formula & symmetry & method & result \\
\hline
orthorhombic intermetallic NbIr$_2$Rh & No. 63 & DFT-PBEsol & electronic DOS in a window of about ±0.2 eV centered on the Fermi energy 0.446 states/eV per atom \\
orthorhombic intermetallic V$_6$ReMn & No. 65 & OFR2 & electronic DOS in a window of about ±0.2 eV centered on the Fermi energy 0.832 states/eV per atom \\
orthorhombic intermetallic Co$_2$Ag$_3$Ru$_3$ & No. 38 & DFT (LDA) & electronic DOS in a window of about ±0.2 eV centered on the Fermi energy 1.317 states/eV per atom; spin polarisation in the vicinity of the Fermi level 3.35 %; highest spin moment of any atom 0.450 Bohr magnetons \\
CaPdSn6 & P4/mmm & DFT-r2SCAN & electronic DOS in a window of about ±0.2 eV centered on the Fermi energy 0.506 states/eV per atom \\